Computed values

| compound | symmetry | method | optical dielectric constant (real part, 633 nm) | absorptive part ε_2 of the complex permittivity for 633 nm light |
|---|---|---|---|---|
| HfZr₂Ir₂CuAl₃ | Amm2 | r2SCAN meta-GGA | -0.52 | 24 |
| Hf₄Ir₂Cu₃ | P3̄m1 | r2SCAN meta-GGA | -4.0 | 18 |
| LiTb₅Sn₃ | P6₃/mcm | r2SCAN meta-GGA | 2.5 | 16 |
| LaY3Mg2 | P4/mmm | r2SCAN meta-GGA | -3.8 | 19 |
| V₄Mn₅Ru | P4/mmm | r2SCAN meta-GGA | 10 | 22 |
| Pt₄Zn₃In | I4/mmm | r2SCAN meta-GGA | -4.6 | 12 |
| La₃Ag₆In₅ | Immm | r2SCAN meta-GGA | -2.4 | 18 |
| TiNbMo₂ | P4/mmm | r2SCAN meta-GGA | -2.9 | 20 |
| MgZn₁₁Al | C2/m | r2SCAN meta-GGA | -35 | 33 |
| CaPt2Zn3 | Cmcm | r2SCAN meta-GGA | -4.5 | 11 |
| Zr₃TaSi₂ | Fmm2 | r2SCAN meta-GGA | 1.8 | 23 |
| TiCuSi | Pnma | r2SCAN meta-GGA | 2.5 | 18 |
| SrIr₂Si₂ | Fddd | r2SCAN meta-GGA | 2.1 | 9.9 |
| RuZn5 | Immm | r2SCAN meta-GGA | 6.0 | 14 |
| LaNi₄Si | Cmmm | r2SCAN meta-GGA | -6.5 | 17 |
| Mg₅AlSn₄ | P4/mmm | r2SCAN meta-GGA | -14 | 34 |
| Sc₇Ga₃N₂ | Cmmm | r2SCAN meta-GGA | 6.3 | 22 |
| Ag3Zn13 | Amm2 | r2SCAN meta-GGA | -34 | 15 |
| Mn₆CoRu | Cmmm | r2SCAN meta-GGA | 9.1 | 28 |
| Pt4BiP | C2/m | r2SCAN meta-GGA | 0.48 | 23 |
| SrNi₄P₂ | Cmmm | r2SCAN meta-GGA | -3.2 | 14 |
| LiTlTeSe₃ | Cmcm | r2SCAN+rVV10 | 13 | 24 |
| Sn₄Sb₂AsSe | Fmm2 | r2SCAN+rVV10 | -8.0 | 33 |
| Sr2Pt2Al | Immm | r2SCAN meta-GGA | -4.0 | 10 |